crystal	space group	system	theory	remark	result
bare a-HfO2 surface	-	C atom (bonded to 3 H and C) of intact adsorbed EtOH, at a coverage of 0.84/nm²	PBEsol ΔSCF on r2SCAN+rVV10 geometries	its lab check passed, but had no case like this; one small patch, and a learned potential made the glass; at best metastable, as a reacted form is lower	E_B(C 1s) (adsorbate-free surface E_vac = 0, calibrated to one experimental line) 290.54 eV
amorphous Ga-Zn-O with Ga:Zn = 2:1	-	Zn atom (bonded to 6 O at 1.97 to 2.37 Å), quenched structure 3, no defects	r²SCAN	such values missed their lab check; a learned potential made the glass	C_Q(⁶⁷Zn) 12.0 MHz; η_Q 0.50
Si2N2O	No. 36	C-P pair (C_N–P_Si), charge -1, spin 1/2, about C1 symmetry, nucleus: Si with 1 O at 1.63 Å and 3 N at 1.71 to 1.74 Å, 3.0 Å from the atom with the most spin	DD-PBE0 on HSE06 geometries	this charge is never the stable one	net spin within the atom's Voronoi cell 0.011 electrons
regular Si-O bond near the a-HfO2/a-SiO2 interface	-	1.3 Å into the amorphous SiO2 from interface 1, total charge 0, reaction: among the atoms of Si-O + NH3, a step that breaks Hf-O, Hf-O, Si-O, Si-N and N-H and forms Si-N and O-H	HISS	one path at one site in one model; may include a change elsewhere in the stack; not checked against measurements	IS energy referenced to the separated reactants, neutral site and gas-phase NH3 0.37 eV; energy of the reaction-path end point relative to the neutral site and NH3 at infinite separation 0.73 eV
amorphous-phase HfF4	-	ligand transfer F* + In(CH3)3 → CH3* + InF(CH3)2, which hands CH3 to a top Hf atom (originally bonded to 6 F), simulation cell with a 1.39 nm² cross-section parallel to the surface	RPBE//r2SCAN+rVV10	not checked against measurements; one site of one small amorphous model	energy of adsorption before the reaction step (negative if bound) 0.01 eV; energy of reaction between the separated reactants and the separated products 1.06 eV; reaction energy before product desorption, relative to the separated reactants -0.05 eV; E_des(product) 1.11 eV
H-Si(110) surface with each top Si atom singly terminated	-	etch step (*Si)(*SiH)2Si• + HBr(g) → (*Si)(*SiH)2SiBr + H(g) (the dangling bond taking Br from HBr), computational cell spanning 1.25 nm² in the surface plane	rev-vdW-DF2//r2SCAN+rVV10	not checked against measurements	energy change on adsorption of the intact reactant (negative if bound) -0.36 eV; net energy change from isolated reactants to isolated products 0.36 eV; energy of the adsorbed products relative to the separated reactants 0.36 eV; E_des of the gaseous product 0.00 eV
amorphous Ga-Zn-O with Ga:Zn = 1:5	-	O atom (of a hydroxyl; neighbours Zn at 2.02 Å (which has 4 O), Zn at 2.06 Å (5 O), Zn at 2.06 Å (4 O); H at 0.975 Å; 0.97 Å from the defect) at interstitial H (charge +1; as a hydroxyl; nearest metals Zn at 2.4 Å, Zn at 2.4 Å, Zn at 2.5 Å, Zn at 2.6 Å and Zn at 2.8 Å)	LAK with a full core hole on r2SCAN geometries	such values missed their lab check; a learned potential made the glass; includes a lasting rearrangement of the glass	O K-edge NEXAFS onset shift referenced to the same atom without the defect 1.26 eV; ΔE_centroid (O K-edge XAS, relative to the same atom without the defect) 0.56 eV
Si3Ge (P-4m2) with P on 0.521% of the Si sites (1.9×10²⁰ cm⁻³)	-	ordered alloy, periodic array of neutral dopants, site beside 4 Si, at the undoped r2SCAN lattice, site symmetry -42m, no spin-orbit coupling	r²SCAN	not checked against measurements	calculated E_g (undoped host) 0.553 eV
near-surface diffusion of atomic N into the W(100) slab	-	N areal density 1.2 nm⁻², from the energetically preferred site in the top 2.15 Å to that 2.15–4.3 Å below the surface	BEEF-vdW on rescaled rev-vdW-DF2 geometries	the same calculation in rev-vdW-DF2 missed its lab check	ZPE-uncorrected overall barrier 1.33 eV
fluorinated wurtzite ZnO(10-10), with 11.9 F per nm²	-	Si atom (bonded to 2 N and 2 C) of intact adsorbed SiMe2(NMe2)2, coverage 0.75 per nm²	HSE06 ΔSCF on r2SCAN+rVV10 geometries	not checked against measurements; the surface is metastable, as it has a lower form; a bond of the surface opens	Si 2p3/2 core-level shift (CLS) referenced to Si with 2 N and 2 C bonded neighbours in an isolated SiMe2(NMe2)2 molecule 1.86 eV
HfZrO4	No. 7	Ti-for-Hf substitution (Ti_Hf), total spin moment of 1 μB in the +1 charge state and 0 μB in the 0 charge state	HISS	the same atoms are lower as another defect; the host also self-traps holes; such values missed their lab check	vertical optical ionization energy, hole to the valence band, initial charge state +1 2.50 eV
SiH3Cl(ad) → SiH2Cl(ad) + H(ad) on Ni/Si-terminated NiSi(111) precovered with CO at 8.6 × 10¹⁴ cm⁻²	-	1.16 nm² of surface per periodic cell	harmonic transition-state theory on RPBE//rev-vdW-DF2	the surface itself rearranges; the layer rearranges into a higher form than its reference, and a lower one may exist	300 °C reverse rate constant per site at unit coverages, log10(k/s⁻¹) -0.8
amorphous mixed oxide of indium, gallium and zinc in the atomic proportions 1:4:1	-	O atom (bonded to 1 In and 2 Ga; 3.87 Å from the defect) at an O vacancy (charge 0; the missing O was bonded to 1 In and 2 Ga; nearest metals Ga at 1.8 Å, In at 1.8 Å, Ga at 2.6 Å, Ga at 3.3 Å and Ga at 3.3 Å)	HSE06 on r2SCAN geometries	such values missed their lab check; a learned potential made the glass	¹⁷O C_Q 6.03 MHz
the reaction CoH* → Co* + H* on Co/Si-terminated CoSi2(110)	-	-	r2SCAN+rVV10//rev-vdW-DF2	this method puts whole depositions too far uphill	energy of reaction with all species adsorbed separately -0.18 eV
SnSSe (S-Sn-Se from the bottom) on GaSe bilayer in AbbA CaB stacking	-	bottom-up stacking notation, uppercase anions, strained into a commensurate 1×1 cell	rev-vdW-DF2 with spin-orbit coupling	not checked against measurements	VB maximum position w.r.t. the vacuum above the slab (at 0.25 of the Γ→K segment) -5.644 eV; layer 1 character of the valence-band maximum (bottom layer = 1) 89 %; layer 2 character of the valence-band maximum (bottom layer = 1) 11 %; CBM at M vs. vacuum (top surface) -5.368 eV; layer-projected weight of the conduction band minimum (CBM) on layer 1 from the bottom 2 %; layer-projected weight of the conduction band minimum (CBM) on layer 2 from the bottom 98 %
gaseous SiPh(OMe)3	-	name: trimethoxy(phenyl)silane	G0W0@ωB97X-D3(BJ)//ωB97X-D3(BJ)	-	ionization energy of occupied level 1, counted from the highest, degenerate levels grouped 9.2 eV; ionization energy of occupied level 2, counted from the highest, degenerate levels grouped 10.5 eV; ionization energy of occupied level 3, counted from the highest, degenerate levels grouped 10.9 eV; ionization energy of occupied level 4, counted from the highest, degenerate levels grouped 11.4 eV; ionization energy of occupied level 5, counted from the highest, degenerate levels grouped 11.7 eV; ionization energy of occupied level 6, counted from the highest, degenerate levels grouped 12.1 eV
adsorbate-free Mo(110)	-	band of the symmetric Mo-F stretch of F bonded to three Mo (one mode per cell) at the reacting site before the step F* + SiMe3* → SiMe3F (earlier: SiMe3F dissociates at its bond to F), cell covering 1.1 square nanometres	GGA-PBEsol	such values missed their lab check in r2SCAN+rVV10	harmonic normal-mode frequency 396 cm⁻¹
a single Ru adatom on Ta(110) with Mg in a quarter of its top layer	-	-	transition-state theory on RPBE	not checked against measurements; the adatom is metastable, as it's lower once it enters or rearranges the surface; the added element's arrangement is assumed; the prefactor is assumed, and may be tenfold off	per-path rate constant for hopping in the direction with the second-lowest barrier at 25 °C 6.7e-19 s⁻¹; per-path rate constant for hopping in the direction with the second-lowest barrier at 100 °C 1.4e-12 s⁻¹; per-path rate constant for hopping in the direction with the second-lowest barrier at 250 °C 2.4e-05 s⁻¹; per-path rate constant for hopping in the direction with the second-lowest barrier at 400 °C 0.27 s⁻¹
reaction Si2H6* → 2 SiH3* on Si-terminated IrSi(011) (axes b < a < c) precovered with 5.1 F per nm²	-	1.57 nm² of surface per periodic cell	RPBE//rev-vdW-DF2	an adsorbed state may be short-lived; it may split as it lands; only an estimate, as no saddle converged; further bonds break past the saddle; the reactant is unbound in this method, so this means little	activation barrier relative to the adsorbed reactant 0.50 eV
the product complex of the gas-phase protolysis Rh(C2H4)2Cp + CH3SH → Rh(C2H4)2(CH3S) + CpH	-	singlet	ωB97X-D3(BJ)	-	r(H–C) for the bond made in the reaction 1.10 Å; MBO of the H–C bond that forms in the reaction 0.95
RhCl(CO)2* → RhCl(CO)* + CO* on Rh(111) precovered with 11.9 Al atoms/nm²	-	1.01 nm² of surface per periodic cell	RPBE//rev-vdW-DF2	a bond is so stretched that an adsorbate may be little more than its pieces; an adsorbed state may be short-lived; it may split as it lands; the search may have missed a lower arrangement of the layer	activation barrier relative to the adsorbed reactant 0.75 eV
amorphous Si3N4 with 4.3 NH2 and 4.3 NH per nm²	-	etch step (*N)2(*NH)SiF + HF(g) + NH3(g) → (*N)2SiF2 + *NH2 + NH3(g) (HF breaking the Si-N back bond (to *NH), with NH3 as the proton's relay), at the Si that starts bonded to F at 1.61, N at 1.70, N at 1.78 and N at 1.82 Å, whose 1.70 Å bond breaks, 1.16 nm² cell	r2SCAN+rVV10	a proton is already shared or passed in the adsorbed state; one patch of a glass that a learned potential made; one site of one small amorphous model; the surface is metastable, as it has a lower form	zero-point contribution to the pre-reaction co-adsorption energy of the two molecules 0.18 eV
rs-ZnO with 25 cation% Mn	-	zero pressure, one Zn36Mn12O48 SQS	HSE06 on r2SCAN+rVV10 geometries	the same calculation in r2SCAN+rVV10 missed its lab check; an electronic state is unsure; a structure has almost no gap, so the k-mesh may be too coarse	relative energy with respect to the wurtzite phase 200.2 meV per formula unit
breaking of the silicon–silicon bond in SiF3-Si(SiH3)(GeH3)2 (a molecular model of SiGe) by the HF2⁻ ion in water	-	1 M etchant, 3 more waters treated explicitly, associative channel	r2SCAN-D4/SMD//B3LYP-D4	this method missed its lab check; a lower path may exist	largest free energy barrier at 25 °C measured from the reactants or any preceding minimum 29.3 kJ/mol; decadic logarithm of the Eyring–Polanyi rate per bond in s⁻¹ at 25 °C with etchant at 1 mol dm⁻³ 7.7